P-3m1 Nd2O2Se(0001) on C2/m BiSe2(10-1) by r²SCAN+rVV10 → work of separation 0.61 J/m^2, shortest interfacial contact distance 2.28 angstrom, interface dipole potential step ΔV -0.49 eV
Pb(111)/Ca-ended orthorhombic perovskite-structured CaSnO3(010) by r²SCAN+rVV10 (remark: this method failed a lab check: a work of adhesion's change between two substrates) → work of separation 0.58 J/m^2, interfacial work of adhesion (bounded above by 2γ of the metal) 0.58 J/m^2, Young contact angle θY 76 °
monoclinic HfO2(10-1) on Mo(110) by r²SCAN+rVV10 (remark: this method missed its lab check) → out-of-plane electronic dielectric constant of the film 4.43
I4/mcm Ta5Si3(101) on Pna21 ZnGeN2(010) by r²SCAN+rVV10 with HSE06 band edges (remark: this method failed a lab check: a barrier's change between two metals on one substrate) → φBn 0.93 eV, φBp 2.34 eV
TiPt8/diamond(110) Schottky contact by r2SCAN → specific interface energy γi 3.79 J/m^2
SrWO4(001) on AlInP2(001) [zincblende (100)] by r²SCAN+rVV10 → work of separation 0.84 J/m^2, shortest interfacial contact distance 2.34 angstrom, interface dipole potential step ΔV -0.65 eV
CaTiO3(100)/BaZrO3(110) heterointerface by r²SCAN+rVV10 with HSE06 band edges → hole barrier from CaTiO3 into BaZrO3 0.52 eV, electron barrier from BaZrO3 into CaTiO3 -0.23 eV
substitutional Be on the Ga or In site at the In0.5Ga0.5P/GaAs(001) heterointerface, 0.78×10¹⁴ atoms/cm² by r2SCAN → dopant energy at the interface relative to that in bulk GaAs -0.02 eV, dopant energy at the interface relative to that in bulk In0.5Ga0.5P -0.19 eV